With PET-MAD-S 1.6 (machine-learned potential), we obtain for Ga7P2As2Sb3 (I-4m2) a heat of formation of -0.3 eV per atom.